First-principles data

Q: What does DFT (PBEsol) give for tetragonal Ti$_{5}$Zn$_{4}$Al (No. 123)?
A: The unit-cell edge length a is 2.799 Å, the length of lattice vector c is 19.15 Å, the mass per unit volume is 5.842 g/cm³, the average nearest-neighbor distance ⟨d$_{NN}$⟩ is 2.749 Å and the shortest interatomic distance d$_{min}$ is 2.740 Å.